Calculated properties

At the unimolecular rate theory on ωB97M(2)//PBE0-D3(BJ) level, gaseous MoOBr2 (10 Pa in 100 Pa of N2) (remark: the same calculation in ωB97M-V missed its lab check on main-group rates) shows a log10 of an upper bound on the total one-step unimolecular decomposition rate in s⁻¹ (100 °C) of -37.9, a log10 of an upper bound on the total one-step unimolecular decomposition rate in s⁻¹ (200 °C) of -27.3, a log10 of an upper bound on the total one-step unimolecular decomposition rate in s⁻¹ (300 °C) of -20.4 and a log10 of an upper bound on the total one-step unimolecular decomposition rate in s⁻¹ (400 °C) of -15.7. According to unimolecular rate theory on r2SCAN-D4//PBE0-D3(BJ), gaseous cyclo[C(CH(CH3)2)CH2CH2CH(CH3)CH2CH] (10 Pa in 100 Pa of N2) (remark: the same calculation in ωB97M-V missed its lab check on main-group rates; faster routes may be missing) has a log10 of an upper bound on the total one-step unimolecular decomposition rate in s⁻¹ (100 °C) of -18.0, a log10 of an upper bound on the total one-step unimolecular decomposition rate in s⁻¹ (200 °C) of -10.1, a log10 of an upper bound on the total one-step unimolecular decomposition rate in s⁻¹ (300 °C) of -4.9, a log10 of an upper bound on the total one-step unimolecular decomposition rate in s⁻¹ (400 °C) of -1.3 and a temperature at which an upper bound on the total one-step unimolecular decomposition rate reaches 0.01 s⁻¹ of 380 °C. At the unimolecular rate theory on CCSD(T)//PBE0-D3(BJ) level, gaseous RuOF4 (10 Pa in 100 Pa of N2) (remark: the same calculation in ωB97M-V missed its lab check on main-group rates) shows a log10 of an upper bound on the total one-step unimolecular decomposition rate in s⁻¹ (100 °C) of -21.9, a log10 of an upper bound on the total one-step unimolecular decomposition rate in s⁻¹ (200 °C) of -14.0, a log10 of an upper bound on the total one-step unimolecular decomposition rate in s⁻¹ (300 °C) of -9.0, a log10 of an upper bound on the total one-step unimolecular decomposition rate in s⁻¹ (400 °C) of -5.7 and a temperature at which an upper bound on the total one-step unimolecular decomposition rate reaches 0.01 s⁻¹ of 565 °C. At the unimolecular rate theory on CCSD(T)//PBE0-D3(BJ) level, gaseous SiI4 (10 Pa in 100 Pa of N2) (remark: the same calculation in ωB97M-V missed its lab check on main-group rates) shows a log10 of an upper bound on the total one-step unimolecular decomposition rate in s⁻¹ (100 °C) of -21.1, a log10 of an upper bound on the total one-step unimolecular decomposition rate in s⁻¹ (200 °C) of -13.7, a log10 of an upper bound on the total one-step unimolecular decomposition rate in s⁻¹ (300 °C) of -9.0, a log10 of an upper bound on the total one-step unimolecular decomposition rate in s⁻¹ (400 °C) of -5.8 and a temperature at which an upper bound on the total one-step unimolecular decomposition rate reaches 0.01 s⁻¹ of 585 °C. According to unimolecular rate theory on r2SCAN-D4//PBE0-D3(BJ), gaseous SiCl3N(CH3)2 (10 Pa in 100 Pa of N2) (remark: the same calculation in ωB97M-V missed its lab check on main-group rates) has a log10 of an upper bound on the total one-step unimolecular decomposition rate in s⁻¹ (100 °C) of -25.9, a log10 of an upper bound on the total one-step unimolecular decomposition rate in s⁻¹ (200 °C) of -16.3, a log10 of an upper bound on the total one-step unimolecular decomposition rate in s⁻¹ (300 °C) of -10.0, a log10 of an upper bound on the total one-step unimolecular decomposition rate in s⁻¹ (400 °C) of -5.6 and a temperature at which an upper bound on the total one-step unimolecular decomposition rate reaches 0.01 s⁻¹ of 515 °C. According to unimolecular rate theory on ωB97M-V//PBE0-D3(BJ), gaseous CF3CHCHC(CF3)O (10 Pa in 100 Pa of N2) (remark: this method missed its lab check on main-group rates; faster routes may be missing) has a log10 of an upper bound on the total one-step unimolecular decomposition rate in s⁻¹ (100 °C) of -25.7, a log10 of an upper bound on the total one-step unimolecular decomposition rate in s⁻¹ (200 °C) of -16.0, a log10 of an upper bound on the total one-step unimolecular decomposition rate in s⁻¹ (300 °C) of -9.6, a log10 of an upper bound on the total one-step unimolecular decomposition rate in s⁻¹ (400 °C) of -5.2 and a temperature at which an upper bound on the total one-step unimolecular decomposition rate reaches 0.01 s⁻¹ of 495 °C. At the unimolecular rate theory on r2SCAN-D4//PBE0-D3(BJ) level, gaseous SiCl2I2 (10 Pa in 100 Pa of N2) (remark: the same calculation in ωB97M-V missed its lab check on main-group rates) shows a log10 of an upper bound on the total one-step unimolecular decomposition rate in s⁻¹ (100 °C) of -21.7, a log10 of an upper bound on the total one-step unimolecular decomposition rate in s⁻¹ (200 °C) of -14.2, a log10 of an upper bound on the total one-step unimolecular decomposition rate in s⁻¹ (300 °C) of -9.4, a log10 of an upper bound on the total one-step unimolecular decomposition rate in s⁻¹ (400 °C) of -6.2 and a temperature at which an upper bound on the total one-step unimolecular decomposition rate reaches 0.01 s⁻¹ of 605 °C. At the unimolecular rate theory on CCSD(T)//PBE0-D3(BJ) level, gaseous cyclo[C(CH2CH3)CH2CH2CH2CH2CH] (10 Pa in 100 Pa of N2) (remark: the same calculation in ωB97M-V missed its lab check on main-group rates; faster routes may be missing) shows a log10 of an upper bound on the total one-step unimolecular decomposition rate in s⁻¹ (100 °C) of -23.7, a log10 of an upper bound on the total one-step unimolecular decomposition rate in s⁻¹ (200 °C) of -15.5, a log10 of an upper bound on the total one-step unimolecular decomposition rate in s⁻¹ (300 °C) of -9.6, a log10 of an upper bound on the total one-step unimolecular decomposition rate in s⁻¹ (400 °C) of -5.3 and a temperature at which an upper bound on the total one-step unimolecular decomposition rate reaches 0.01 s⁻¹ of 505 °C. At the unimolecular rate theory on CCSD(T)//PBE0-D3(BJ) level, gaseous CH2CCCCH2 (10 Pa in 100 Pa of N2) (remark: the same calculation in ωB97M-V missed its lab check on main-group rates; faster routes may be missing) shows a log10 of an upper bound on the total one-step unimolecular decomposition rate in s⁻¹ (100 °C) of -30.1, a log10 of an upper bound on the total one-step unimolecular decomposition rate in s⁻¹ (200 °C) of -20.1, a log10 of an upper bound on the total one-step unimolecular decomposition rate in s⁻¹ (300 °C) of -13.6, a log10 of an upper bound on the total one-step unimolecular decomposition rate in s⁻¹ (400 °C) of -9.0 and a temperature at which an upper bound on the total one-step unimolecular decomposition rate reaches 0.01 s⁻¹ of 645 °C. According to unimolecular rate theory on ωB97M(2)//PBE0-D3(BJ), gaseous cyclo[CH(CH2CH3)CH2CH2CH2CH2] (10 Pa in 100 Pa of N2) (remark: the same calculation in ωB97M-V missed its lab check on main-group rates; faster routes may be missing) has a log10 of an upper bound on the total one-step unimolecular decomposition rate in s⁻¹ (100 °C) of -30.4, a log10 of an upper bound on the total one-step unimolecular decomposition rate in s⁻¹ (200 °C) of -19.6, a log10 of an upper bound on the total one-step unimolecular decomposition rate in s⁻¹ (300 °C) of -12.7, a log10 of an upper bound on the total one-step unimolecular decomposition rate in s⁻¹ (400 °C) of -7.7 and a temperature at which an upper bound on the total one-step unimolecular decomposition rate reaches 0.01 s⁻¹ of 570 °C. According to unimolecular rate theory on PBE0-D3(BJ), gaseous Al(iPr-amd)(CH3)2 (10 Pa in 100 Pa of N2, iPr-amd: N,N'-diisopropylacetamidinate) (remark: the same calculation in ωB97M-V missed its lab check on main-group rates) has a log10 of an upper bound on the total one-step unimolecular decomposition rate in s⁻¹ (100 °C) of -21.2, a log10 of an upper bound on the total one-step unimolecular decomposition rate in s⁻¹ (200 °C) of -13.7, a log10 of an upper bound on the total one-step unimolecular decomposition rate in s⁻¹ (300 °C) of -8.2, a log10 of an upper bound on the total one-step unimolecular decomposition rate in s⁻¹ (400 °C) of -4.1 and a temperature at which an upper bound on the total one-step unimolecular decomposition rate reaches 0.01 s⁻¹ of 465 °C. At the unimolecular rate theory on r2SCAN-D4//PBE0-D3(BJ) level, gaseous N(CH3)3 (10 Pa in 100 Pa of N2) (remark: the same calculation in ωB97M-V missed its lab check on main-group rates) shows a log10 of an upper bound on the total one-step unimolecular decomposition rate in s⁻¹ (100 °C) of -20.7, a log10 of an upper bound on the total one-step unimolecular decomposition rate in s⁻¹ (200 °C) of -12.2, a log10 of an upper bound on the total one-step unimolecular decomposition rate in s⁻¹ (300 °C) of -6.7, a log10 of an upper bound on the total one-step unimolecular decomposition rate in s⁻¹ (400 °C) of -3.1 and a temperature at which an upper bound on the total one-step unimolecular decomposition rate reaches 0.01 s⁻¹ of 440 °C. According to unimolecular rate theory on r2SCAN-D4//PBE0-D3(BJ), gaseous MoOCl (10 Pa in 100 Pa of N2) (remark: the same calculation in ωB97M-V missed its lab check on main-group rates) has a log10 of an upper bound on the total one-step unimolecular decomposition rate in s⁻¹ (100 °C) of -54.4, a log10 of an upper bound on the total one-step unimolecular decomposition rate in s⁻¹ (200 °C) of -40.9, a log10 of an upper bound on the total one-step unimolecular decomposition rate in s⁻¹ (300 °C) of -32.1 and a log10 of an upper bound on the total one-step unimolecular decomposition rate in s⁻¹ (400 °C) of -26.0. At the unimolecular rate theory on ωB97M(2)//PBE0-D3(BJ) level, gaseous HfBr3 (10 Pa in 100 Pa of N2) (remark: the same calculation in ωB97M-V missed its lab check on main-group rates) shows a log10 of an upper bound on the total one-step unimolecular decomposition rate in s⁻¹ (100 °C) of -45.7, a log10 of an upper bound on the total one-step unimolecular decomposition rate in s⁻¹ (200 °C) of -33.3, a log10 of an upper bound on the total one-step unimolecular decomposition rate in s⁻¹ (300 °C) of -25.3 and a log10 of an upper bound on the total one-step unimolecular decomposition rate in s⁻¹ (400 °C) of -19.7. At the unimolecular rate theory on PBE0-D3(BJ) level, gaseous CH3I (10 Pa in 100 Pa of N2) (remark: the same calculation in ωB97M-V missed its lab check on main-group rates) shows a log10 of an upper bound on the total one-step unimolecular decomposition rate in s⁻¹ (100 °C) of -20.0, a log10 of an upper bound on the total one-step unimolecular decomposition rate in s⁻¹ (200 °C) of -13.4, a log10 of an upper bound on the total one-step unimolecular decomposition rate in s⁻¹ (300 °C) of -9.1, a log10 of an upper bound on the total one-step unimolecular decomposition rate in s⁻¹ (400 °C) of -6.1 and a temperature at which an upper bound on the total one-step unimolecular decomposition rate reaches 0.01 s⁻¹ of 620 °C. At the unimolecular rate theory on CCSD(T)//PBE0-D3(BJ) level, gaseous WCl6 (10 Pa in 100 Pa of N2) (remark: the same calculation in ωB97M-V missed its lab check on main-group rates; spin-orbit coupling is treated only roughly) shows a log10 of an upper bound on the total one-step unimolecular decomposition rate in s⁻¹ (100 °C) of -9.3, a log10 of an upper bound on the total one-step unimolecular decomposition rate in s⁻¹ (200 °C) of -3.7, a log10 of an upper bound on the total one-step unimolecular decomposition rate in s⁻¹ (300 °C) of -0.4, a log10 of an upper bound on the total one-step unimolecular decomposition rate in s⁻¹ (400 °C) of 1.6 and a temperature at which an upper bound on the total one-step unimolecular decomposition rate reaches 0.01 s⁻¹ of 245 °C.